First-principles data

formula & case & theory & remark & result \\
\hline
Ga dangling bond (backed by three N) with added O near the interface of SiO2 on the polar faces of GaN & 0.6 Å into the GaN from interface 1, the Ga face, (0001), of GaN against SiO2 & DFT-HSE06 & one site in one model; the passivant also bonds to other atoms; this method missed its lab check & isotropic 17O hyperfine splitting constant of the atom bearing the most spin density, in the 0 charge state -28.4 MHz \\
complex of a Ga vacancy and added H near the a-HfO2/a-InGa3Zn2O8 heterointerface & 3.0 Å into the amorphous InGa3Zn2O8 from interface 1 & DFT-HSE06 & one site in one model; this method missed its lab check & isotropic 17O hyperfine splitting constant of the atom bearing the most spin density, in the -1 charge state -49.4 MHz \\